Simulation summary

According to DFT (r2SCAN), trigonal KTlBiF6(10-10) surface (P3) has a surface energy γ of 0.3 J/m².

At the DFT (r2SCAN) level, tetragonal AgCu2SbS4(101) surface (I-42m) shows a surface energy γ of 0.3 J/m².

According to r²SCAN+rVV10, tetragonal Sr2Sb(101) surface (I4/mmm) has a surface energy γ of 0.6 J/m².

According to DFT (r2SCAN), the (11-24) surface of CrTa11N12 (P-62m) has a surface energy γ of 2.8 J/m².

According to r²SCAN+D4, the (211) surface of TeO2 (I-42d) has a surface energy γ of 0.4 J/m².

At the r²SCAN+rVV10 level, tetragonal Ba2Sb(101) surface (I4/mmm) shows a surface energy γ of 0.5 J/m².

At the DFT (r2SCAN) level, monoclinic HfTi4N(11-3) surface (C2/c) shows a surface energy γ of 2.3 J/m².

At the DFT (r2SCAN) level, rhombohedral BaSr5TiRu3SbO18(10-17) surface (R3) (remark: may be polar) shows a surface energy γ of 1.0 J/m².